Calculated properties

According to PBEsol, Zn and Hf co-doped wurtzite AlN (16.7% and 16.7% of cation sites, respectively) ((0001) film under +2% biaxial strain, one quasirandom Al32Zn8Hf8N48 supercell, lowest of the unconstrained polarization-reversal paths found, 48 f.u. reversed) (remark: not checked against measurements) has a polarization reversal barrier of 62.3 meV per formula unit. According to r²SCAN+rVV10, ZrO2 + 6.25 at.% La (cation basis), orthorhombic Pbca, antipolar, with 1.56% of O sites empty to balance the dopant charge (on a (001) polar-phase template at -2% epitaxial strain, in its own energetically favored orientation, one Zr30La2O63 quasirandom configuration) (remark: not checked against measurements) has a calculated energy gap (counting any defect levels) of 4.0 eV. At the LAK + Landauer transport level, the N-terminated rock-salt TaN(111) / CsCl-type NiAl(110) junction (sequence from the lowest layer up, 11:8 near-coincidence of surface cells, strains within 1.8%, 8° rotation between one crystal's close-packed rows and the next's) (remark: the same calculation in r2SCAN missed its lab check on sharp joins of pure metals; an idealized interface; a form of nearly equal energy has another resistance; a layer is distorted or partly rebuilt) shows a resistance-area product of 7.82 fΩ m² and a Landauer G/A of 0.1161 ×10¹⁵ S/m². At the RPBE on r²SCAN geometries level, Pt on Ru's site in amorphous Ru50Ti50 (mean over sites) (remark: the same calculation in r2SCAN missed its lab check; a learned potential made the glass; sites were chosen for an easy hop of the host's atom) shows a Q − Q_self for the vacancy hop, with Ru as the self-diffusing atom (barrier difference less binding) of -0.28 eV.